Computed values

Q: What does PBE+D3(BJ) give for HfTiN₂BrCl in Pm (remark: doubtful)?
A: The hole mass (harmonic mean over directions) is 0.452 m_e.

Q: What does PBE+D3(BJ) give for a neutral Zr interstitial in ZrSSe in P63mc (24-atom cell)?
A: The largest shift of a host atom is 0.153 Å.

Task: estimate the PET-OMAD-S (machine-learned potential) result for InAlNSb in P3m1.
Answer: elastic constant C44 13.77 GPa, Poisson's ratio (Hill average) 0.394, longitudinal speed of sound in a polycrystal 4.041 km/s, transverse speed of sound in a polycrystal 1.688 km/s and elastic Debye temperature 204.8 K

Task: estimate the DFT-PBE result for the (11-20) face of Y₂CSe in R-3m (7.4 Å thick layer).
Answer: ionization potential 3.31 eV

Task: estimate the PBE+D3(BJ) result for an ultrathin sheet of SnSSe in C2/m (2 monolayers).
Answer: ionization potential 6.15 eV

Q: What does DFT-PBEsol give for a neutral Cu interstitial (Cuᵢ) in sinoite (Si₂N₂O) (calculated in a cell of 30 atoms)?
A: The largest shift of a host atom is 0.168 Å.

Task: estimate the DFT-PBE result for the (0001) surface of rhombohedral Sb in R-3m (7.4 Å film) (remark: doubtful: it includes the strain energy of another functional's geometry).
Answer: surface energy 0.11 J/m²

Q: What does MACE-MPA-0 (machine-learned potential) give for neutral antisite In on the Sb sublattice (In_{Sb}) in InSb in P3m1 (supercell of 36 atoms, under antimony-rich conditions)?
A: The defect formation energy is 1.06 eV.